DFT results

According to r²SCAN ΔSCF on r²SCAN+rVV10 geometries, a surface Ru atom (bonded to 6 Al and 4 Ru, and to Cl of the adsorbate; 0.1 Å above the adsorbate-free surface's top heavy atom; one of 4 alike) beside intact adsorbed ZrCl4 on bare RuAl(110) (coverage 1.00 per nm²) (remark: its lab check passed, but had no case like this) has a ΔBE(Ru 3d5/2) vs. the substrate peak of -0.07 eV, a Ru 3d5/2 initial-state shift vs. the substrate line of 0.06 eV and a final-state component of the Ru 3d5/2 CLS (referenced to the substrate line) of -0.13 eV.